Calculated properties

Mn$_5$CuGe$_2$ (Amm2), -3% uniaxial strain along [010], other dimensions held | r2SCAN | net spin moment 1.9 Bohr magnetons per atom
HfTeHI (R3m), +6.75% shear strain between [1-100] and [0001] | r2SCAN+D3(BJ) | effective mass of electrons 0.54 m_0
Sn$_2$SiSSe$_5$ (P3m1) | mBEEF | hole conductivity effective mass (directional harmonic mean) 0.600 m_0
CuAlSTe (Pmm2) | B1WC (remark: doubtful: it includes the strain energy of another functional's geometry) | energy relative to the I212121 ordering 9.055 meV/atom
FeCoNi (Pnma) | vdW-DF-cx (remark: doubtful: it includes the strain energy of another functional's geometry) | ΔE$_f$ 0.0 eV per atom
TiMnInC (P6$_3$mc) | PBEsol | lowest zone-center optical phonon frequency (negative if imaginary) 66.62 cm-1
AgPtCuAl$_5$ (P4mm), +1.5% uniaxial strain along [001], other dimensions held | r2SCAN | calculated band gap E$_g$ 0.0 eV
Cs3RbBr4 (Im-3m) | SCAN | ΔE$_f$ -2.1 eV per atom
Ni$_2$AgCu$_6$Sn$_3$ (Imm2), at 5 GPa | PBEsol | density of states within about 0.4 eV of the Fermi energy 0.379 states/eV per atom
IrAl$_2$ (Fm$\bar{3}$m), +2% uniaxial strain along [111] | LDA | volume per atom 16 Å3/atom
Ga$_6$NP$_5$ (P3m1), +0.5% biaxial strain in the (0001) plane | GFN1-xTB (tight binding) | volume per atom 21 Å3/atom
RbK₄LiAs₂ (R3̄m) | HSE06 | volume per atom 33 Å3/atom
VFe$_5$S$_8$ (Pm), -2.4% biaxial strain in the (001) plane | CHGNet 0.3.0 (machine-learned potential) | elastic strain energy -1.666 meV/atom | average in-plane stress (σ$_{xx}$ + σ$_{yy}$)/2 (tensile > 0) -1.304 GPa
MnFe$_2$Ga (P4/mmm) | r2SCAN (remark: doubtful) | local orbital moment on the most magnetic species 0.007 μB
KV$_2$Br$_6$ (P$\bar{3}$1m), spins ferromagnetic | PBEsol | net spin moment 0.6 Bohr magnetons per atom
Hg$_2$Cd$_2$SeTe$_3$ (P3m1) | MACE-MPA-0 (machine-learned potential) | second-order elastic constant C$_{44}$ 10.41 GPa | Poisson's ratio (Voigt–Reuss–Hill average) 0.343 | longitudinal acoustic velocity (polycrystalline average) 2.828 km s⁻¹ | polycrystalline shear wave velocity 1.383 km s⁻¹ | Θ$_D$ (elastic) 140.8 K
AuIn$_2$SnBi (P3m1), -1.5% biaxial strain in the (0001) plane | r2SCAN | calculated band gap E$_g$ 0.0 eV
Ta$_2$FeCu (P4/mmm), on the lattice of Hf2FeCu | PBEsol+DMFT | largest screened d-shell local moment in the paramagnetic phase 1.125 μB | largest instantaneous d-shell magnetic moment 1.974 μB | quasiparticle mass enhancement factor m*/m$_b$ 2.470
CrWB$_8$ (Pmn2$_1$), at 4 GPa | PET-OMat-S (machine-learned potential) | volume per atom 8 Å3/atom
Al$_8$N$_2$AsP$_3$Sb$_2$ (C2), on the lattice of Ga8N2AsP3Sb2 | r2SCAN | energy at which optical absorption first reaches 10 per micrometre 2.278 eV | R at 589 nm 33.91 % | index of refraction n for 589 nm light 3.785 | extinction coefficient at 589 nm 0.098 | index of refraction n for 193 nm light 1.716 | extinction coefficient at 193 nm 2.516
CoAu$_3$ (I4/mmm) | HISS (remark: not the ground state) | density of states within about 0.2 eV of the Fermi energy 0.281 states/eV per atom | spin polarisation near the Fermi level -21.32 % | max. atomic spin moment m$_s$ 2.632 μB
LaLuV$_2$O$_8$ (I$\bar{4}$m2), -1.6% biaxial strain in the (100) plane | v2-sregTM | calculated band gap E$_g$ 3.1 eV
NaLiWO$_4$ (I$\bar{4}$) | r2SCAN | volume per atom 16 Å3/atom
Rb$_4$KNaBi$_2$ (P$\bar{6}$m2) | PET-OMAD-S (machine-learned potential) | volume per atom 45 Å3/atom
Hf$_2$ZrN$_2$ (R3m) | r2SCAN-L | volume per atom 14 Å3/atom
Ti3RuZn2 (P4/mmm), +3% uniaxial strain along [001], other dimensions held | WC | calculated band gap E$_g$ 0.0 eV
Li$_2$AuSb (F$\bar{4}$3m), +0.75% uniaxial strain along [110] | PBEsol | density 7.999 g/cc | nearest-neighbor distance averaged over all atoms 2.815 Å | shortest Au–neighbor distance in the first coordination shell 2.815 Å | longest Au–neighbour distance in the first coordination sphere 2.826 Å | mean ε$_{trans}$ -0.269 %
FeSi2 (C2/m) | r2SCAN | density of states within about 0.2 eV of the Fermi energy 0.302 states/eV per atom | polycrystalline shear modulus in the Voigt-Reuss-Hill approximation 126.9 GPa | Young's modulus (Voigt–Reuss–Hill average) 309.2 GPa | structural energy difference relative to the Cmce form 135.9 meV/atom | Poisson's ratio (Voigt–Reuss–Hill average) 0.218 | longitudinal acoustic velocity (polycrystalline average) 8.263 km s⁻¹; vs experiment: FeSi2 (Cmce): Young's modulus 205 GPa
Y$_2$Cu$_2$In (P4/mbm), +1.6% uniaxial strain along [110] | HSE06 | density of states within about 0.2 eV of the Fermi energy 0.651 states/eV per atom | elastic strain energy 1.159 meV/atom | σ$_{uniaxial}$ (tensile > 0) 1.062 GPa
NaZn$_2$AlSe$_4$ (P1) | PBEsol | volume per atom 24 Å3/atom
Co$_4$Rh (I4/m), at 4 GPa | PET-OMat-S (machine-learned potential) | volume per atom 11 Å3/atom
Be$_2$Mg$_5$ZnS$_8$ (C2) | SG4 | calculated band gap E$_g$ 3.2 eV